First-principles data

We ran ωB97M-V without VV10//ωB97X-D3(BJ) on gaseous Mo(CO)(CNMe) (name: carbonyl(methyl isocyanide)molybdenum) (remark: not checked against measurements; a ground state's spin is unsure) and found that its mean static electronic polarizability is 16.6 Å³.

We ran ωB97M-V without VV10//ωB97X-D3(BJ) on gaseous Se(iPr)2 (name: diisopropylselenium) (remark: not checked against measurements) and found that its mean static electronic polarizability is 15.9 Å³.

When gaseous Mo(O)Me (name: methyloxomolybdenum) is calculated with ωB97M-V without VV10//ωB97X-D3(BJ) (remark: not checked against measurements), the mean static electronic polarizability is 10.2 Å³.

When gaseous MoCp2(OMe)2 (name: bis(cyclopentadienyl)dimethoxomolybdenum) is calculated with ωB97M-V without VV10//ωB97X-D3(BJ) (remark: not checked against measurements), the mean static electronic polarizability is 26.0 Å³.

We ran ωB97M-V without VV10//ωB97X-D3(BJ) on gaseous AuMe2 (name: dimethylgold) (remark: not checked against measurements) and found that its mean static electronic polarizability is 10.8 Å³.

When gaseous GeH2(GeH3) (name: (germyl)dihydridogermanium) is calculated with ωB97M-V without VV10//ωB97X-D3(BJ) (remark: not checked against measurements), the mean static electronic polarizability is 10.8 Å³.

We ran ωB97M-V without VV10//ωB97X-D3(BJ) on gaseous Ir(thd)(CO) (name: carbonyl(2,2,6,6-tetramethyl-3,5-heptanedionato)iridium) (remark: not checked against measurements) and found that its mean static electronic polarizability is 30.0 Å³.

When gaseous InH2(hmds) (name: (bis(trimethylsilyl)amido)dihydridoindium) is calculated with ωB97M-V without VV10//ωB97X-D3(BJ) (remark: not checked against measurements), the mean static electronic polarizability is 24.6 Å³.

When gaseous AlOI (name: iodooxoaluminium) is calculated with ωB97M-V without VV10//ωB97X-D3(BJ) (remark: not checked against measurements), the mean static electronic polarizability is 9.58 Å³.

When gaseous ZnMe(CH2tBu) (name: methyl(neopentyl)zinc) is calculated with ωB97M-V without VV10//ωB97X-D3(BJ) (remark: not checked against measurements), the mean static electronic polarizability is 15.2 Å³.

We ran ωB97M-V without VV10//ωB97X-D3(BJ) on gaseous Al(C5Me5)Me2 (name: dimethyl(pentamethylcyclopentadienyl)aluminium) (remark: not checked against measurements) and found that its mean static electronic polarizability is 24.4 Å³.

When gaseous IrO2F (name: fluorodioxoiridium) is calculated with ωB97M-V without VV10//ωB97X-D3(BJ) (remark: not checked against measurements), the mean static electronic polarizability is 6.15 Å³.

When gaseous TiF2(NH3) (name: amminedifluorotitanium) is calculated with ωB97M-V without VV10//ωB97X-D3(BJ) (remark: not checked against measurements), the mean static electronic polarizability is 8.00 Å³.

We ran ωB97M-V without VV10//ωB97X-D3(BJ) on gaseous PH(SiH3) (name: hydrido(silyl)phosphorus) (remark: not checked against measurements) and found that its mean static electronic polarizability is 8.68 Å³.

We ran ωB97M-V without VV10//ωB97X-D3(BJ) on gaseous Te(NMe2)(OH) (name: (dimethylamido)(hydroxo)tellurium) (remark: not checked against measurements) and found that its mean static electronic polarizability is 11.8 Å³.

We ran ωB97M-V without VV10//ωB97X-D3(BJ) on gaseous SbCl (name: antimony monochloride) (remark: not checked against measurements) and found that its mean static electronic polarizability is 8.45 Å³.

When gaseous Ni(MeCp)F (name: fluoro(methylcyclopentadienyl)nickel) is calculated with ωB97M-V without VV10//ωB97X-D3(BJ) (remark: not checked against measurements), the mean static electronic polarizability is 12.9 Å³.

We ran ωB97M-V without VV10//ωB97X-D3(BJ) on gaseous BCl2(OH) (name: dichloro(hydroxy)borane) (remark: not checked against measurements) and found that its mean static electronic polarizability is 6.91 Å³.

When gaseous SiOI (name: iodooxosilicon) is calculated with ωB97M-V without VV10//ωB97X-D3(BJ) (remark: not checked against measurements), the mean static electronic polarizability is 9.98 Å³.

When gaseous CF3 (name: trifluoromethyl radical) is calculated with ωB97M-V without VV10//ωB97X-D3(BJ) (remark: not checked against measurements), the mean static electronic polarizability is 2.71 Å³.

We ran ωB97M-V without VV10//ωB97X-D3(BJ) on gaseous HfF4(CO) (name: carbonyltetrafluorohafnium) (remark: not checked against measurements) and found that its mean static electronic polarizability is 7.05 Å³.

We ran ωB97M-V without VV10//ωB97X-D3(BJ) on gaseous SnH(NH2)2 (name: diamidohydridotin) (remark: not checked against measurements) and found that its mean static electronic polarizability is 9.98 Å³.

We ran ωB97M-V without VV10//ωB97X-D3(BJ) on gaseous SiMe3(tBu) (name: (tert-butyl)trimethylsilane) (remark: not checked against measurements) and found that its mean static electronic polarizability is 16.9 Å³.

When gaseous CaI (name: calcium monoiodide) is calculated with ωB97M-V without VV10//ωB97X-D3(BJ) (remark: not checked against measurements), the mean static electronic polarizability is 21.7 Å³.